DFT results

Formula & System & Method & Remark & Result \\
\hline
Sn at the coincidence interface of Mo(110) with N-terminated TiN(111) & one solute atom per 0.98 nm², matched at 14:13 surface cells, rotated by 0.8°, TiN strained by 0.2% and -2.7% & r2SCAN & not checked against measurements; an idealized interface, with no sites tried inside the TiN; the fracture surfaces are metastable & free-surface segregation energy in molybdenum, solute on the Mo fracture surface, referenced to a bulk substitutional site (negative if bound) -2.85 eV \\
Ar impurity at the bcc-Mo Σ13(431)[-111] STGB & A = 1.01 nm² per solute & r2SCAN & not checked against measurements & ΔE_seg,FS from substitutional bulk Mo, minimum-energy site on either fracture surface, negative if bound -8.58 eV \\
Ga segregant at the coincidence interface between Mo(110) and β-Si3N4(0001) & solute coverage 1 atom per 1.05 nm², 15:2 coincidence cell, 19.5° rotation, Si3N4 strained 3.6% and 1.5% & r2SCAN & not checked against measurements; an idealized interface, with no sites tried inside the Si3N4; the fracture surfaces are metastable; may not be fully relaxed & free-surface segregation energy in molybdenum, solute on the Mo fracture surface, referenced to a bulk substitutional site (negative if bound) -1.36 eV \\
Mn at the coincidence interface of Mo(110) with two sheets of graphene & one solute atom per 1.12 nm², matched at 16:22 surface cells, rotated by 6.2°, graphene strained by -0.1% and -2.6% & r2SCAN+rVV10 & not checked against measurements; an idealized interface, with no sites tried inside the graphene & free-surface segregation energy in molybdenum, solute on the Mo fracture surface, referenced to a bulk substitutional site (negative if bound) -0.69 eV \\
P at the Mo(110)/TaN(0001) coincidence interface with N-terminated WC-type TaN & solute coverage 1 atom per 1.05 nm², 15:14 coincidence cell, 0.4° rotation, TaN strained 1.4% and -0.7% & r2SCAN & not checked against measurements; an idealized interface, with no sites tried inside the TaN; the fracture surfaces are metastable & free-surface segregation energy, solute on the TaN fracture surface, referenced to a substitutional site in bulk molybdenum (negative if bound) -1.49 eV \\
zinc segregated at the Mo(110)∥Ti(0001) coincidence interface & one solute per 1.05 nm² of interface, lattice-matched at 15:14 surface cells with a 0.4° twist, mismatch strain of 1.4% and -0.6% taken up by Ti & r2SCAN & not checked against measurements; an idealized interface, with no sites tried inside the Ti; the partner has distorted; may depend strongly on the coverage; the host has moments that may be an artifact & free-surface segregation energy E_seg (substitutional site in bulk Mo → Ti fracture surface, negative if bound) -0.63 eV \\